Computed values

Calculations on the recoil ejection of H from the surface of Si(100)-(2×1):H with one H per dimer Si atom (PKA: outermost H with 1 H–Si bond to the surface, direction: outward normal, cell: 1.18 nm², temperature: 0 K) with r2SCAN molecular dynamics (remark: this method missed its lab check on differences between elements' cohesive energies; from the kinematics of one elastic head-on hit from behind, so not a sputtering threshold) yield a binary-collision lower limit on the He ion energy needed for the threshold recoil of 5.62 eV, a binary-collision lower limit on the Ne ion energy needed for the threshold recoil of 19.9 eV, a binary-collision lower limit on the Ar ion energy needed for the threshold recoil of 37.7 eV, a binary-collision lower limit on the Kr ion energy needed for the threshold recoil of 77.0 eV, a binary-collision lower limit on the Xe ion energy needed for the threshold recoil of 120 eV and a min. e-beam energy for threshold recoil of 1.66 keV.